Simulation summary

K3 O6 Sb2 Y1 [P3̄m1]; r2SCAN; mean Bader basin volume (K) 19.3 Å³; mean Bader basin volume (Y) 12.4 Å³; mean Bader basin volume (Sb) 26.3 Å³; mean Bader basin volume (O) 16.9 Å³
Rb2AgVS4 [Fddd]; r2SCAN+rVV10; distance to the next valence band 0.00 eV
C1 K3 Mg1 O7 P1 [Pmmn]; r2SCAN; electron density of states mass 0.60 m_e; effective density of conduction states at 300 K 1.2e+19 per cm³; distance to the next conduction band 0.91 eV; hole mass 7.5 m_e; hole density of states mass 9.7 m_e; effective density of valence states at 300 K 7.6e+20 per cm³
LaZn2Ga2 [I4/mmm]; r2SCAN; electrons per atom (filled shells, La 5d) 2.4; band centre from the Fermi level (filled shells, La 5d) -2.31 eV; electrons per atom (filled shells, La 4f) 0.2; band centre from the Fermi level (filled shells, La 4f) -1.58 eV; electrons per atom (filled shells, Zn 3d) 9.9; band centre from the Fermi level (filled shells, Zn 3d) -7.50 eV
LaNiRhP2 [P4/nmm]; r2SCAN (remark: metallic, and in good metals electrons carry most of the heat); bulk over shear modulus 2.18; longitudinal sound speed 5.66 km/s; transverse sound speed 3.02 km/s; mean sound speed 3.37 km/s; Debye temperature 395 K; minimum lattice thermal conductivity 1.0 W/(m K)
B1 Br1 Eu2 N2 [R3̄m]; r2SCAN shifted to the HSE06 gap; refractive index at 589 nm (across c) 2.34; refractive index at 589 nm (along c) 2.52
K2PtSeS [Imm2]; r2SCAN+rVV10 shifted to the HSE06 gap; refractive index at long wavelengths 2.32; electronic permittivity 5.40; refractive index at 589 nm 2.49; birefringence at long wavelengths 0.638; birefringence at 589 nm 0.819; onset of direct absorption at 1 per μm 3.01 eV
Cr1 O4 S1 [Cmcm]; r2SCAN with spin–orbit coupling; magnetic anisotropy constant 0.26 MJ/m³; magnetic anisotropy energy 0.12 meV per magnetic atom
Cu3 F2 O6 Te2 [C2/m]; r2SCAN+U+rVV10; field gradient Vzz (Te) -44.2 ×10²¹ V/m²; field gradient's asymmetry (Te) 0.36; field gradient Vzz (F) 7.69 ×10²¹ V/m²; field gradient's asymmetry (F) 0.30
Na₃BiPu₂S₆ (sodium bismuth plutonium sulfide) [C2/m]; r2SCAN; largest spin moment within a sphere 4.74 μB
Ag2 Ba1 O4 Si1 [I4̄2m]; r2SCAN shifted to the HSE06 gap; refractive index at 589 nm (across c) 2.00; refractive index at 589 nm (along c) 1.98
Cs₂PrSmSe₄ (cesium praseodymium samarium selenide) [P2/m]; r2SCAN+rVV10 shifted to the HSE06 gap; refractive index at long wavelengths 2.29; electronic permittivity 5.25; refractive index at 589 nm 2.45; birefringence at long wavelengths 0.092; birefringence at 589 nm 0.132; onset of direct absorption at 1 per μm 3.06 eV
K₃Pr₃ZrS₈ (potassium praseodymium zirconium sulfide) [R3̄m]; r2SCAN+rVV10 (remark: 4f levels left out); calculated least direct gap 2.13 eV
Na3LaNd2S6 [C2/m]; r2SCAN+rVV10 (remark: 4f levels left out); energy above hull 1 meV/atom; density 3.90 g/cm³
Na4H3Cl [R-3m]; HSE06; calculated least direct gap 5.03 eV; calculated band gap with spin-orbit coupling 4.92 eV
LiPdAu₂O₄ (lithium palladium gold oxide) [C2/m]; r2SCAN; nearest neighbours (Au–O) 1.96 Å; nearest neighbours (Pd–O) 2.00 Å; nearest neighbours (Li–O) 2.01 Å